Calculated properties

With GGA-PBEsol, we obtain for A15 Mo₃Sn (Pm3̄n, cubic) a formation enthalpy of 0.0 eV/atom.
With r²SCAN, we obtain for Li2Pt3As (R-3m) a formation enthalpy of -0.6 eV/atom.
With GGA-PBEsol, we obtain for LiGeB6 (Cmce) a formation enthalpy of -0.2 eV/atom.
With GGA-PBEsol, we obtain for La₃SbTe₃ (R3c, rhombohedral) a formation enthalpy of -1.5 eV/atom.
Calculations on B₂Nd₃Ni₇ (P6₃/mmc, hexagonal) with r²SCAN yield a formation enthalpy of -0.4 eV/atom.
Calculations on CsIr₃O₆ (P6₃/m, hexagonal) with r²SCAN yield a formation enthalpy of -0.9 eV/atom.
Calculations on C₆K₂Ni₂O₁₅ (R3̄c, rhombohedral) with r2SCAN+U yield a formation enthalpy of -1.6 eV/atom.
With r²SCAN, we obtain for O₁₀Ru₂Ta₃ (P4₂/mnm, tetragonal) a formation enthalpy of -2.4 eV/atom.